{"compound": "Mn₃GeC", "space_group": "I4/mcm, no. 140", "system": "N substituting for C, 1-in-8 replacement", "method": "PBEsol", "remark": "doubtful", "lattice parameter a [Å]": 5.183, "cell parameter along the c axis [Å]": 7.895, "mean dopant-site bond length (CN = 6) [Å]": 1.912, "relative variation of the volume per atom [%]": -0.211}
{"compound": "Cs4HBr3", "space_group": "Cmmm", "system": "Te substituting for Br (site 1 of 2), 16.7% Te", "method": "r2SCAN+SOC", "remark": "doubtful: the moment doesn't fit the electron count, so bands are partly filled on this k-mesh", "M_tot per cell [Bohr magnetons]": 0.646, "largest atomic spin magnetic moment [Bohr magnetons]": 0.288, "maximum absolute local orbital moment [Bohr magnetons]": 0.065}
{"compound": "Zr₃MgN₄", "space_group": "I4/mmm, no. 139", "system": "P substituting for N (next to 2 Mg and 4 Zr), 1-in-20 replacement", "method": "PET-OMAD-S (machine-learned potential)", "energy of substitution [eV]": 3.23}
{"compound": "ZnCu₂Br₄", "space_group": "I4̄2m, no. 121", "system": "(1 0 1) surface, 10.0-Å-thick slab", "method": "HSE06", "theoretical band gap [eV]": 3.28}
{"compound": "Al₉Mo₃Ti₄", "space_group": "P4/mmm, no. 123", "system": "W substituting for Ti (site 2 of 3), 1-in-8 replacement", "method": "HSE06", "remark": "doubtful: it includes the strain energy of another functional's geometry", "energy of substitution [eV]": 1.17}
{"compound": "Ta3WS7Se", "space_group": "Cm", "system": "neutral N interstitial, 36-atom cell, from the pure elements", "method": "r2SCAN+rVV10", "formation enthalpy [eV]": 1.38}
{"compound": "ScYN₂", "space_group": "C2/m, no. 12", "system": "O substituting for N (next to 5 Sc and 1 Y), 1-in-16 replacement", "method": "r²SCAN", "lattice parameter a [Å]": 10.49, "b-axis lattice constant [Å]": 4.732, "cell parameter along the c axis [Å]": 9.360, "mean dopant-site bond length (CN = 6) [Å]": 2.377, "relative variation of the volume per atom [%]": -0.368}
{"compound": "TiNa₂O₃", "space_group": "C2/c, no. 15", "system": "(0 0 1) surface, 7.5-Å-thick slab", "method": "r²SCAN", "electron affinity [eV]": 1.40}
{"compound": "Al₅Fe", "space_group": "I4/mcm, no. 140", "system": "neutral Al monovacancy (2-fold site), supercell of 24 atoms, under aluminum-rich conditions", "method": "HSE06", "remark": "doubtful: it includes the strain energy of another functional's geometry", "formation enthalpy [eV]": 0.12}
{"compound": "NiPdCo₂", "space_group": "P6̄m2, no. 187", "method": "PBEsol", "formation energy [eV/atom]": 0.08}
{"compound": "Pt₂Ta", "space_group": "I4/mmm, no. 139", "system": "(1 1 0) surface, 9.5-Å-thick slab", "method": "HSE06", "remark": "doubtful: it includes the strain energy of another functional's geometry", "surface energy per unit area [J/m²]": 2.03}
{"compound": "Al₂In₃PSb₄", "space_group": "R3m, no. 160", "system": "(112̄0) surface, 6.6-Å-thick slab", "method": "HSE06", "remark": "doubtful: it includes the strain energy of another functional's geometry", "surface energy per unit area [J/m²]": 0.52}
{"compound": "Bi₂CaS₄", "space_group": "R3̄m, no. 166", "system": "2D form, 2-layer-thick film", "method": "HSE06+D3", "⟨d_NN⟩ [Å]": 2.760, "vertical distance between the top and bottom atoms [Å]": 22.64, "mean spacing of neighbouring layers [Å]": 12.79}
{"compound": "calcium orthostannate (Ca₂SnO₄)", "space_group": "Pbam, no. 55", "system": "Zr substituting for Ca, 1-in-8 replacement", "method": "TM", "remark": "doubtful: it includes the strain energy of another functional's geometry", "energy of substitution [eV]": 1.08}
{"compound": "Zr₂Lu₂O₇", "space_group": "C2/m, no. 12", "system": "(0 1 0) surface, 9.2-Å-thick slab", "method": "HSE06", "surface energy per unit area [J/m²]": 1.28}
{"compound": "Rh₁₂Ce₄Si", "space_group": "Im3̄m, no. 229", "system": "neutral Si on the Rh site (12-fold site), 34 atoms per supercell, pure elements as reference", "method": "HSE06", "remark": "doubtful: it includes the strain energy of another functional's geometry", "formation enthalpy [eV]": -1.31}